Q: What does r2SCAN-D4/SMD//B3LYP-D4 give for the cleavage of the Si–O bond in the Hf silicate model cluster Si(OH)3-OHf(OH)3 by aqueous H3PO4 (3 extra explicit H2O, [etchant] = 1 M, associative pathway) (remark: this method missed its lab check; the change with temperature is unreliable; the metal has fewer neighbors than in many solids, so may react far more easily than its film; the metal may hold too few waters; forms with a further bridge, which can be much lower, were left out)?
A: The log10 of the reaction rate per bond in 1/s from the Eyring equation at 80 °C with 1 M etchant is 3.2 and the log10 of the reaction rate per bond in 1/s from the Eyring equation at 160 °C with 1 M etchant is 5.2.

Q: What does LC-ωPBE-D3(BJ)/SMD//B3LYP-D4 give for the aqueous-phase reaction between HF2⁻ and SiH2(OH)–OSiH3 (hydrogen silsesquioxane cluster model) that breaks the Si–O bond (3 extra explicit H2O, [etchant] = 1 M, associative pathway) (remark: this method missed its lab check; the change with temperature is unreliable)?
A: The log10 of the reaction rate per bond in 1/s from the Eyring equation at 80 °C with 1 M etchant is 4.4.

Task: estimate the r2SCAN-D4/SMD//B3LYP-D4 result for NH3 attack on a Ga(OH)2(H2O)-NHGa(OH)2(H2O) cluster representing GaN with Ga–N bond rupture in aqueous medium (3 extra explicit H2O, [etchant] = 1 M, incoming ligand coordinates to the metal first) (remark: this method missed its lab check; the change with temperature is unreliable; the metal has fewer neighbors than in many solids, so may react far more easily than its film; the metal may hold too few waters; ωB97M-V's barriers on metals are below measured ones; forms with a further bridge, which can be much lower, were left out).
Answer: log10 of the reaction rate per bond in 1/s from the Eyring equation at 80 °C with 1 M etchant 4.5

Task: estimate the DLPNO-CCSD(T)/CBS//B3LYP-D4 plus ωB97M-V/SMD solvation result for H3O⁺-mediated Al–O bond hydrolysis in Al(OH)2(H2O)–OAl(OH)2(H2O) (Al2O3 cluster model) in aqueous solution (hydrolytic pathway, 1 M etchant, 3 added explicit waters) (remark: this method missed its lab check; the change with temperature is unreliable; the metal has fewer neighbors than in many solids, so may react far more easily than its film; the metal may hold too few waters; ωB97M-V's barriers on metals are below measured ones; forms with a further bridge, which can be much lower, were left out).
Answer: log10 of the reaction rate per bond in 1/s from the Eyring equation at 80 °C with 1 M etchant 3.9 and log10 of the reaction rate per bond in 1/s from the Eyring equation at 160 °C with 1 M etchant 5.2

Task: estimate the LC-ωPBE-D3(BJ)/SMD//B3LYP-D4 result for the breaking of the Ge-H bond by aqueous OH⁻ in germanium modeled as the cluster GeH(GeH3)2-H (no further explicit waters, etchant at 1 mol/L, direct path with no adduct) (remark: this method missed its lab check; the change with temperature is unreliable; rough, as its top isn't a saddle; with so few waters the separated reactants lie too high, so the etchant seems too reactive; ωB97M-V's barriers for Ge and SiGe are far above those from measured etch rates).
Answer: log10 of the reaction rate per bond in 1/s from the Eyring equation at 80 °C with 1 M etchant -0.6

Task: estimate the LC-ωPBE-D3(BJ)/SMD//B3LYP-D4 result for the V-O bond-breaking step in wet etching of V2O5 (modeled by the VO(OH)2-OVO(OH)2 cluster) by liquid water (3 extra explicit H2O, pure water, hydrolysis reaction) (remark: this method missed its lab check; the change with temperature is unreliable; the metal has fewer neighbors than in many solids, so may react far more easily than its film; the metal may hold too few waters; ωB97M-V's barriers on metals are below measured ones; forms with a further bridge, which can be much lower, were left out).
Answer: base-10 logarithm of the per-bond Eyring rate (s⁻¹) in neat water at 80 °C 1.5 and base-10 logarithm of the per-bond Eyring rate (s⁻¹) in neat water at 160 °C 1.6

Task: estimate the r2SCAN-D4/SMD//B3LYP-D4 result for the aqueous cleavage of the Si-Cl bond of Si(OSiH3)2(OH)-Cl (a cluster model of SiO2 with leftover Cl) by OH⁻ (3 further explicit waters, etchant at 1 mol/L, direct path with no adduct) (remark: this method missed its lab check; the change with temperature is unreliable).
Answer: log10 of the reaction rate per bond in 1/s from the Eyring equation at 80 °C with 1 M etchant 5.6

Task: estimate the LC-ωPBE-D3(BJ)/SMD//B3LYP-D4 result for the aqueous cleavage of the Si-N bond of Si(NH2)3-NHCH3 (a cluster model of SiCN) by H3PO4 (3 further explicit waters, etchant at 1 mol/L, associative path) (remark: this method missed its lab check; the change with temperature is unreliable; probably overstates the barrier, as another protonated group would leave first; ωB97M-V's Si-N barriers are far below those from measured etch rates).
Answer: log10 of the reaction rate per bond in 1/s from the Eyring equation at 80 °C with 1 M etchant 6.0 and log10 of the reaction rate per bond in 1/s from the Eyring equation at 160 °C with 1 M etchant 7.4

Q: What does PBE0-D3(BJ)/SMD//B3LYP-D4 give for the aqueous cleavage of the Ga-P bond of Ga(OH)2(H2O)-PH2 (a cluster model of GaP) by OH⁻ (1 further explicit water, etchant at 1 mol/L, hydrolysis) (remark: this method missed its lab check; the change with temperature is unreliable; the metal has fewer neighbors than in many solids, so may react far more easily than its film; the metal may hold too few waters; with so few waters the separated reactants lie too high, so the etchant seems too reactive; ωB97M-V's barriers on metals are below measured ones)?
A: The log10 of the reaction rate per bond in 1/s from the Eyring equation at 80 °C with 1 M etchant is -2.4.

Q: What does r2SCAN-D4/SMD//B3LYP-D4 give for Ge–Si oxidation by H2SO5(aq) in SiGe modeled as the Ge(SiH3)(OH)2-SiH3 cluster (microsolvated by 3 additional waters, 1 M etchant with its components preassociated, oxidation via a stepwise route) (remark: this method missed its lab check; the change with temperature is unreliable; a lower path may exist; ωB97M-V's barriers for Ge and SiGe are far above those from measured etch rates)?
A: The log₁₀(k_TST/s⁻¹) per bond (80 °C, [preassociated etchant] = 1 M) is 3.7 and the log₁₀(k_TST/s⁻¹) per bond (130 °C, [preassociated etchant] = 1 M) is 3.7.

Task: estimate the PBE0-D3(BJ)/SMD//B3LYP-D4 result for acid hydrolysis of the Si–C bond in the low-k organosilicate cluster model Si(OSiH3)2(OH)-CH3 by aqueous H3O⁺ (with 3 extra water molecules treated explicitly, 1 mol L⁻¹ etchant, via a dissociative pathway) (remark: this method missed its lab check; the change with temperature is unreliable; probably too high, as the hydronium must stay beside the bond).
Answer: log10 of the reaction rate per bond in 1/s from the Eyring equation at 80 °C with 1 M etchant -16.2 and log10 of the reaction rate per bond in 1/s from the Eyring equation at 160 °C with 1 M etchant -12.7

Q: What does DLPNO-CCSD(T)/CBS//B3LYP-D4 plus ωB97M-V/SMD solvation give for the aqueous cleavage of the Si-H bond of Si(OSiH3)3-H (a cluster model of silicon's native oxide) by F⁻ (3 extra explicit H2O, [etchant] = 1 M, associative pathway) (remark: this method missed its lab check; the change with temperature is unreliable)?
A: The log10 of the reaction rate per bond in 1/s from the Eyring equation at 80 °C with 1 M etchant is -2.4.

Q: What does PBE0-D3(BJ)/SMD//B3LYP-D4 give for the aqueous cleavage of the Hf-O bond of Hf(OH)2F-OHf(OH)3 (a cluster model of HfO2) by HCl (3 further explicit waters, etchant at 1 mol/L, its parts already together, a path on which the metal first binds the new group) (remark: this method missed its lab check; the change with temperature is unreliable; the metal has fewer neighbors than in many solids, so may react far more easily than its film; the metal may hold too few waters; ωB97M-V's barriers on metals are below measured ones; forms with a further bridge, which can be much lower, were left out)?
A: The log₁₀(k_TST/s⁻¹) per bond (80 °C, [preassociated etchant] = 1 M) is 5.5.

Q: What does LC-ωPBE-D3(BJ)/SMD//B3LYP-D4 give for aqueous Si-N acid hydrolysis of Si(NHSiH3)F2-NHSiH3 (SiN cluster model) with H3O⁺ (3 extra explicit H2O, [etchant] = 1 M, associative pathway) (remark: this method missed its lab check; the change with temperature is unreliable; ωB97M-V's Si-N barriers are far below those from measured etch rates)?
A: The log10 of the reaction rate per bond in 1/s from the Eyring equation at 80 °C with 1 M etchant is 2.2 and the log10 of the reaction rate per bond in 1/s from the Eyring equation at 160 °C with 1 M etchant is 2.6.

Task: estimate the PBE0-D3(BJ)/SMD//B3LYP-D4 result for the oxidative attack of aqueous peroxyacetic acid on the Ge–Si bond of the Ge(OSiH3)3-SiH3 cluster used to model SiGe below its native oxide (with 3 extra water molecules treated explicitly, 1 mol L⁻¹ etchant, oxidation via a multistep mechanism) (remark: this method missed its lab check; the change with temperature is unreliable; ωB97M-V's barriers for Ge and SiGe are far above those from measured etch rates).
Answer: log10 of the reaction rate per bond in 1/s from the Eyring equation at 80 °C with 1 M etchant 4.7

Task: estimate the PBE0-D3(BJ)/SMD//B3LYP-D4 result for the aqueous cleavage of the Si-O bond of Si(OSiH3)(CH3)2-OSiH3 (a cluster model of a low-k organosilicate) by HF2⁻ (3 further explicit waters, etchant at 1 mol/L, associative path) (remark: this method missed its lab check; the change with temperature is unreliable).
Answer: log10 of the reaction rate per bond in 1/s from the Eyring equation at 80 °C with 1 M etchant -1.6